Simulation summary

Q: What does HSE06 hybrid DFT give for the Ta_i defect in silicon (Si) (charge +2, spin 3/2, about Td symmetry, nucleus: Si with 4 Si at 2.35 to 2.36 Å, 5.96 Å from the atom with the most spin, mean of 12 alike) (remark: sensitive to the k-mesh)?
A: The site spin magnetisation (Voronoi-cell integration) is 0.007 electrons, the l = 0 projected spin population in the atom's PAW sphere is 0.001 electrons and the net p-electron spin within the atom's projector augmented-wave sphere is 0.003 electrons.

Task: estimate the r2SCAN on HSE06 geometries result for the Si_i defect in 3C-silicon carbide in F-43m (3C polytype, charge +1, spin 1/2, about Cs symmetry, nucleus: C with 4 Si at 1.89 to 1.91 Å, 2.68 Å from the atom with the most spin, mean of 2 alike) (remark: this charge is never the stable one; the state is in doubt).
Answer: site spin magnetisation (Voronoi-cell integration) 0.042 electrons

Q: What does r2SCAN on HSE06 geometries give for the S_O defect in m-hafnium oxide (charge +3, spin 1/2, on the O site with 3 Hf at a mean 2.08 Å, about C1 symmetry, nucleus: Hf with 6 O at 2.01 to 2.29 Å and 1 S at 2.49 Å, 2.49 Å from the atom with the most spin) (remark: this charge is never the stable one)?
A: The site spin magnetisation (Voronoi-cell integration) is -0.002 electrons.

Q: What does PBEsol on HSE06 geometries give for the C_O defect in beta-gallium oxide (charge +1, spin 1/2, on the O site with 3 Ga at a mean 1.87 Å, about Cs symmetry, nucleus: Ga with 5 O at 1.91 to 2.10 Å and 1 C at 2.27 Å, 2.27 Å from the atom with the most spin) (remark: this charge is never the stable one)?
A: The site spin magnetisation (Voronoi-cell integration) is 0.072 electrons.

Q: What does PBEsol on HSE06 geometries give for the C_i defect in zincblende Si0.5Ge0.5 (an ordered alloy, charge +1, spin 1/2, about C2v symmetry, nucleus: Si with 4 Ge at 2.39 to 2.40 Å, 9.17 Å from the atom with the most spin, mean of 4 alike) (remark: sensitive to the k-mesh)?
A: The site spin magnetisation (Voronoi-cell integration) is 0.004 electrons.

Q: What does r2SCAN on HSE06 geometries give for Zr on Si's site next to a vacancy of O in α-quartz SiO2 in P3221 (charge -1, spin 1/2, about C1 symmetry, nucleus: Si with 4 O at 1.58 to 1.63 Å, 3.27 Å from the atom with the most spin)?
A: The site spin magnetisation (Voronoi-cell integration) is 0.007 electrons.

Task: estimate the r2SCAN on HSE06 geometries result for the Zr_Si defect in beta-silicon nitride in P63/m (charge -1, spin 1/2, about Cs symmetry, nucleus: Si with 4 N at 1.67 to 1.76 Å, 2.93 Å from the atom with the most spin, mean of 2 alike).
Answer: site spin magnetisation (Voronoi-cell integration) 0.078 electrons

Task: estimate the r2SCAN on HSE06 geometries result for the Fe_Ti defect in anatase titanium dioxide (charge -2, spin 2, about D2d symmetry, nucleus: Ti with 6 O at 1.83 to 2.00 Å, 3.75 Å from the atom with the most spin, mean of 4 alike).
Answer: site spin magnetisation (Voronoi-cell integration) -0.001 electrons

Task: estimate the HSE06 hybrid DFT result for the Cl_O defect in monoclinic zirconia in P21/c (charge 0, spin 1/2, on the O site with 3 Zr at a mean 2.09 Å, about C1 symmetry, nucleus: Zr with 7 O at 2.06 to 2.28 Å, 3.12 Å from the atom with the most spin).
Answer: site spin magnetisation (Voronoi-cell integration) 0.169 electrons, l = 0 projected spin population in the atom's PAW sphere 0.012 electrons, net p-electron spin within the atom's projector augmented-wave sphere 0.001 electrons, d contribution to the site's PAW-sphere spin magnetisation 0.117 electrons and f component of the site's PAW-sphere spin magnetisation 0.001 electrons